Task: estimate the SevenNet-l3i5 (machine-learned potential) result for Li2TaNbO6 in No. 148.
Answer: second-order elastic constant C44 95.80 GPa, Hill-averaged Poisson ratio 0.244, longitudinal acoustic velocity (polycrystalline average) 6.593 km s⁻¹, polycrystalline transverse sound velocity 3.838 km s⁻¹ and Debye temperature from elastic constants 569.4 K

Task: estimate the DFT-PBEsol result for In4PSb3 in P-4m2.
Answer: second-order elastic constant C44 29.27 GPa, Hill-averaged Poisson ratio 0.293, empirical Vickers hardness estimate 3.399 GPa, longitudinal acoustic velocity (polycrystalline average) 3.737 km s⁻¹, polycrystalline transverse sound velocity 2.020 km s⁻¹ and Debye temperature from elastic constants 211.0 K

Task: estimate the PET-OMat-S (machine-learned potential) result for Hg2Ca2AsSb in No. 99.
Answer: second-order elastic constant C44 5.98 GPa, Hill-averaged Poisson ratio 0.313, longitudinal acoustic velocity (polycrystalline average) 2.742 km s⁻¹, polycrystalline transverse sound velocity 1.430 km s⁻¹ and Debye temperature from elastic constants 150.9 K

Q: What does GFN1-xTB (tight binding) give for V5HfCN5 in No. 156?
A: The second-order elastic constant C44 is 70.01 GPa.

Task: estimate the EAM (force field) result for CoPt2Ni9 in No. 123.
Answer: second-order elastic constant C44 109.2 GPa

Q: What does DFT (LDA) give for Li3Na in Fm-3m?
A: The second-order elastic constant C44 is 10.98 GPa and the Hill-averaged Poisson ratio is 0.354.

Q: What does MACE-MPA-0 (machine-learned potential) give for SrBaOsO4 in No. 107?
A: The second-order elastic constant C44 is 38.22 GPa.

Task: estimate the PET-OMAD-S (machine-learned potential) result for AuZn3 in No. 166.
Answer: second-order elastic constant C44 15.33 GPa and Hill-averaged Poisson ratio 0.426

Q: What does PET-OMAD-S (machine-learned potential) give for PbCdS2 in No. 166?
A: The second-order elastic constant C44 is 30.75 GPa, the Hill-averaged Poisson ratio is 0.332, the longitudinal acoustic velocity (polycrystalline average) is 3.803 km s⁻¹, the polycrystalline transverse sound velocity is 1.909 km s⁻¹ and the Debye temperature from elastic constants is 225.7 K.

Q: What does PET-OMat-S (machine-learned potential) give for Zn2AsI in No. 160 (remark: doubtful: it relaxed to a cell whose proportions differ from the given one's by over 8%)?
A: The second-order elastic constant C44 is 11.13 GPa.

Task: estimate the PW91 result for ZrAs in Fm-3m.
Answer: second-order elastic constant C44 35.02 GPa

Q: What does DFT-PBEsol give for SrMgGe in No. 216 (constrained to the CaMgGe lattice)?
A: The second-order elastic constant C44 is 18.63 GPa, the Hill-averaged Poisson ratio is 0.312, the longitudinal acoustic velocity (polycrystalline average) is 4.826 km s⁻¹, the polycrystalline transverse sound velocity is 2.525 km s⁻¹ and the Debye temperature from elastic constants is 286.4 K.